Calculated properties

Within DD-RSH-CAM, strontium replacing gallium in ordered Ga₀.₁₂₅Al₀.₈₇₅N (Cm, no. 8) (ordered phase of the alloy) is found to have a distance from the Sr atom to its nearest neighbour, N (charge +2) of 2.26 Å, a displacement of the Sr atom from the lattice site (charge +2) of 0.14 Å, a distance from the Sr atom to its nearest neighbour, N (charge +1) of 2.28 Å, a displacement of the Sr atom from the lattice site (charge +1) of 0.16 Å, a distance from the Sr atom to its nearest neighbour, N (charge 0) of 2.27 Å and a displacement of the Sr atom from the lattice site (charge 0) of 0.16 Å.